Computed values

Calculations on the Mn-H pair (Mn on Ru's site and interstitial H) in Ru in P63/mmc (96-site supercell, 1.91 Å apart, sharing 4 host neighbours, H beside 5 Ru) with r2SCAN meta-GGA (remark: not checked against measurements; the functionals find different magnetic states; this functional magnetizes the host in some of these cells, perhaps spuriously) yield an E_bind (> 0 attractive, < 0 repulsive) of 0.094 eV. Calculations on an interstitial hydrogen atom paired with a substitutional sulfur atom on the molybdenum site in Mo in Im-3m (cell with 108 lattice sites, defect–defect distance 3.76 Å, 1 bridging host atom, H 4-fold coordinated to Mo) with RPBE on rescaled r2SCAN geometries (remark: not checked against measurements) yield an E_bind (> 0 attractive, < 0 repulsive) of 0.072 eV.